## BaLaSb (P4/nmm, tetragonal)
r2SCAN+rVV10 results
atomic volume: 38 A^3/atom

## Ca3GaAs3 (Pnma, orthorhombic)
G0W0 with spin-orbit coupling results
calculated bandgap energy: 1.3 eV

## ZnIn3Al3SnN8 (P1)
r2SCAN+rVV10 results
calculated smallest direct band-gap energy E_g,dir: 1.49 eV

## CuAu7(SeO3)8 (P1, triclinic)
optB86b-vdW results
atomic volume: 15 A^3/atom

## 1T-NbTe2 (P-3m1, trigonal)
r2SCAN+D4 results
density: 6.98 g cm⁻³
energy relative to competing phases: 31 meV atom⁻¹
D(E_F): 0.56 per eV per atom
experiment: NbTe2 (hexagonal): density 7.6 g/cm³ (298 K)

## Cd3TeO6 (R-3)
HSE06 results
net spin moment: 0.0 μB per atom

## Cu2SiS3 (P4_2/mnm, tetragonal)
r2SCAN results
atomic volume: 18 A^3/atom

## CaB3N4H (P21/c)
r2SCAN results
density: 2.28 g cm⁻³
energy relative to competing phases: 41 meV atom⁻¹
cohesive energy E_c: 5.88 eV/atom